{"formula": "C11H5F4NO", "sg": "P-1, no. 2", "xc": "r2SCAN+rVV10", "electron effective mass at 7° from the a axis [mₑ]": 2.7, "electron effective mass along a direction 2° from [001] [mₑ]": 7.3, "effective mass of electrons (3° from the normal to the a–c plane) [mₑ]": 34}
{"formula": "Na2BeGeAs2", "sg": "P3m1, no. 156", "xc": "r²SCAN", "in-plane (ab) electron effective mass [mₑ]": 0.38, "electron mass parallel to the c-axis [mₑ]": 0.45}
{"formula": "C4H12CoO9", "sg": "Cc, no. 9", "xc": "r2SCAN+U+rVV10", "effective mass of conduction electrons along a direction inclined 2° to the reciprocal lattice vector a* [mₑ]": 29, "electron effective mass along the b axis [mₑ]": 43}
{"formula": "ordered Li3As0.5P0.5", "sg": "P-6m2, no. 187", "xc": "r²SCAN", "in-plane (ab) electron effective mass [mₑ]": 0.36, "electron mass parallel to the c-axis [mₑ]": 0.25}
{"formula": "Mg4FeO5", "sg": "P-1, no. 2", "xc": "r2SCAN+U", "electron effective mass along [100] [mₑ]": 4.2}
{"formula": "NaCu3O2", "sg": "Ibam, no. 72", "xc": "r²SCAN", "electron mass parallel to the c-axis [mₑ]": 0.88, "electron effective mass along the b axis [mₑ]": 1.9, "electron effective mass along [100] [mₑ]": 1.9}
{"formula": "C16H19FO", "sg": "P21, no. 4", "xc": "r2SCAN+rVV10", "electron effective mass along [100] [mₑ]": 5.0, "electron effective mass along the b axis [mₑ]": 5.2}
{"formula": "NaBaB9O15", "sg": "R3c, no. 161", "xc": "r²SCAN", "in-plane (ab) electron effective mass [mₑ]": 0.65, "electron mass parallel to the c-axis [mₑ]": 0.63}
{"formula": "CaYV2O6", "sg": "Pc, no. 7", "xc": "r2SCAN+U", "electron effective mass along the b axis [mₑ]": 2.3, "electron effective mass along [100] [mₑ]": 2.6}
{"formula": "KGeICl2", "sg": "P21/m, no. 11", "xc": "r2SCAN+rVV10", "electron effective mass along [100] [mₑ]": 0.12, "electron effective mass along the b axis [mₑ]": 1.8, "effective electron mass along c* [mₑ]": 22}
{"formula": "barite-type cesium perchlorate", "xc": "r²SCAN", "electron mass parallel to the c-axis [mₑ]": 0.54, "electron effective mass along the b axis [mₑ]": 0.57, "electron effective mass along [100] [mₑ]": 0.57}
{"formula": "NaCuUTe3", "sg": "Cmcm", "xc": "r2SCAN+rVV10", "electron mass parallel to the c-axis [mₑ]": 1.6, "electron effective mass along [100] [mₑ]": 1.7, "electron effective mass along the b axis [mₑ]": 8.9}
{"formula": "GaSeBr", "sg": "Pmn21, no. 31", "xc": "r2SCAN+rVV10", "electron effective mass along [100] [mₑ]": 0.21, "electron mass parallel to the c-axis [mₑ]": 0.38, "electron effective mass along the b axis [mₑ]": 0.45}
{"formula": "SrGaH4I", "sg": "C2/m, no. 12", "xc": "r²SCAN", "electron effective mass along the b axis [mₑ]": 0.58, "electron mass 28° off the ab-plane normal [mₑ]": 0.63, "conduction-band effective mass at 2° from [10−1] [mₑ]": 1.9}
{"formula": "Ag3Cl2F", "sg": "Cmc21", "xc": "r²SCAN", "electron effective mass along the b axis [mₑ]": 0.31, "electron mass parallel to the c-axis [mₑ]": 0.33, "electron effective mass along [100] [mₑ]": 0.35}
{"formula": "Bi3O3(PO4)", "sg": "C2/m, no. 12", "xc": "r²SCAN", "electron effective mass along a direction 8° from [001] [mₑ]": 0.40, "effective mass of conduction electrons along a direction inclined 8° to the reciprocal lattice vector a* [mₑ]": 0.43, "electron effective mass along the b axis [mₑ]": 1.6}